Simulation summary

| formula | space group | system | functional | remark | result |
|---|---|---|---|---|---|
| GaPtTi | P6₃/mmc | - | r2SCAN | - | density of states within about 0.2 eV of the Fermi level 0.566 states/eV per atom |
| AgAs₂Ga₃Se₂ | P4̄m2 | substitutional calcium on the silver site (CaAg), sublattice concentration 1/4 | PET-OMAD-S (machine-learned potential) | - | substitution energy -2.75 eV |
| Sc5PdGa4 | P4/mmm | (110) surface, 9.4 Å film | r2SCAN+SOC | - | surface energy 1.29 J/m² |
| Cu₂Fe₄Hf₃Zr | P1 | - | LDA | - | density of states within about 0.4 eV of the Fermi level 1.086 states/eV per atom |
| MnNi₆Zn | P6̄m2 | neutral zinc-on-nickel antisite defect (ZnNi) (site 1 of 2), pure-element reservoirs, 24-atom supercell | HSE06 | doubtful: it includes the strain energy of another functional's geometry | formation energy 0.13 eV |
| ordered AlAs₀.₇₅Sb₀.₂₅ | I2₁2₁2₁ | substitutional tin on the antimony site (SnSb), sublattice concentration 1/4 | r2SCAN+D3(BJ) | doubtful | net spin moment of the cell 0.184 μB; largest spin moment on one atom 0.065 μB |
| PtSi₂Y₃Zn₃ (101̄0) | P6̄2m | 5.9 Å thick layer | PBEsol | - | work function 3.17 eV |
| Al₃Ba₆O₁₂Sc | Amm2 | - | r2SCAN | - | volume 15.3 Å³ per atom |
| Na2MgH4S2O8 | P-1 | Se substituting for O (site 4 of 4), 1 in 16 | HSE06+D3(BJ) | - | computed widest gap near the Fermi level 4.826 eV; computed gap between filled and empty levels 4.826 eV |
| Ba₃IrO₇ | P4/mbm | - | r2SCAN | - | computed band gap 0.00 eV |
| SnTe2 | Pa-3 | - | r2SCAN | - | lattice constant a 7.606 Å |
| Al₈Co₄Sc | Immm | substitutional mercury on the aluminum site (HgAl) (next to 5 Al, 4 Co and 1 Sc), sublattice concentration 1/16 | r2SCAN | - | lattice constant a 5.053 Å; lattice constant b 8.386 Å; lattice constant c 8.462 Å; mean distance from the doped site to its 10 nearest neighbours 2.728 Å; change in volume per atom 1.624 % |
| CdHg₃STe₃ | Amm2 | - | PBEsol | - | volume 32.1 Å³ per atom |
| MgO₄SiZn | Imma | - | AM05 | doubtful | hole mass (harmonic mean over directions) 2.232 m_e |
| RhSnY₂ (100) | P2₁/m | 11.6 Å thick layer | r2SCAN | - | mean distance to the nearest neighbour 2.788 Å; distance between the film's outermost nuclei 10.30 Å; shortest distance between two atoms 2.732 Å |
| CdIn₄MgO₈ | R3m | neutral missing indium atom (VIn) (4-fold site), pure-element reservoirs, 28-atom supercell | r2SCAN+D4 | - | formation energy 8.70 eV |